## Pb2Si3C4Ge [I-4m2]
PBEsol results
V/N: 15.0 A^3/atom

## YPt₄CuGa₂ [P4/mmm]
MS0 results
density of states within about 0.2 eV of the Fermi energy: 0.368 states/eV per atom

## TiSn [I4/mmm]
r²SCAN results
ab-plane ρ × λ: 9.336 10⁻¹⁶ Ω m²
ρλ along the c-axis: 47.85 10⁻¹⁶ Ω m²

## CaLiBi [I4/mmm]
HSE12+SOC results
density of states within about 0.2 eV of the Fermi energy: 0.125 states/eV per atom

## NiV₂O₆ [C2/m]
PBEsol results
softest optical mode frequency at q = 0 (negative if unstable): 82.45 cm⁻¹

## LiBrF₂ [P6₃/mmc]
PET-MAD-S 1.6 (machine-learned potential) results
V/N: 14.9 A^3/atom

## Ti₂Mo₃WC₃ [P3m1]
PBEsol results
softest optical mode frequency at q = 0 (negative if unstable): 62.40 cm⁻¹
300 K lattice-scattering resistivity in the basal plane: 21.86 micro-ohm cm
c-axis ρe-ph at 300 K: 26.14 micro-ohm cm
e-ph coupling constant: 0.345
300 K electron mean free path: 6.401 nm

## CaMg₂WO₆ [R3]
r²SCAN results
highest zone-center phonon frequency of the computed cell: 797.1 cm⁻¹

## Au₂Al₂SeS₃ [P1]
mBEEF results
computed Eg: 0.99 eV

## ZnPt₂In [Pmm2]
r²SCAN results
V/N: 16.0 A^3/atom

## NbPtAl [F4̄3m]
LDA results
remark: doubtful: it includes the strain energy of another functional's geometry
ΔEf: -0.67 eV per atom

## BaPd₃Ga₂ [P6/mmm]
LDA results
ΔEf: -0.78 eV per atom